First-principles data

Task: estimate the transition-state theory on r2SCAN+rVV10 result for the reaction [C7H18NO2Si]* + Ru(tmm)(CO)3 → [C7H18NO2Si]Ru(tmm)(CO)2* + CO (Ru(tmm)(CO)3 = tricarbonyl(trimethylenemethane)ruthenium) at a full inhibitor layer of (3-aminopropyl)triethoxysilane (bound by APTES + H* → SiC7H18NO2* + C2H6O; 1.4 per nm²), less one molecule per cell, on amorphous SiO2 with 4.1 OH per nm² (1.45 nm² cell, gas at 10 Pa) (remark: not checked against measurements; an unconfirmed saddle; one patch of a glass that a learned potential made; the slab has a lower form; with estimated vibrations).
Answer: log10 of the net rate per site in s⁻¹ at 150 °C, ignoring competing reactions -20.4, log10 of the net rate per site in s⁻¹ at 250 °C, ignoring competing reactions -16.9 and log10 of the net rate per site in s⁻¹ at 350 °C, ignoring competing reactions -14.4

Q: What does r2SCAN ΔSCF on HSE06 geometries give for a Si atom (bonded to 3 O at 1.64 to 1.65 Å and 1 Si at 2.42 Å; 1.4 Å from the defect's centre; 5.1 Å into the amorphous SiO2 from the interface at the Ga face (0001) of GaN) at an O vacancy (charge 0; 4.4 Å into the amorphous SiO2 from the interface at the Ga face (0001) of GaN) in a stack of SiO2 on polar GaN surfaces (remark: atoms' shifts narrowly missed their lab check; one small model of the interface; the frozen core made Si's shifts 12% too large in test molecules)?
A: The Si 2p core-level shift with respect to the mean binding energy in the interior of a-SiO2 without the defect is -0.82 eV.

Q: What does r2SCAN ΔSCF on HSE06 geometries give for an O atom (bonded to 1 Si at 1.60 Å and 1 Hf at 1.95 Å with an angle of 172°; 1.6 Å into the amorphous HfO2 from the SiO2/HfO2 interface nearest the channel's lower face) in a stack of (110) silicon with HfO2 over an interlayer of SiO2 (remark: atoms' shifts narrowly missed their lab check; one small model of the interface; includes this model's interface dipole)?
A: The O 1s BE shift (vs. mean line inside the a-SiO2 on top of the channel) is -1.27 eV.

Q: What does rev-vdW-DF2 give for CoSi2(110) with a mixed Co/Si surface termination, covered by an acac adlayer (1.62 nm² cell, acac: acetylacetonate) (remark: not checked against measurements; the surface itself rearranges)?
A: The mean formation energy per adsorbate at 4.9 per nm², referenced to CH4(g), H2O(g) and H2(g) is 5.10 eV.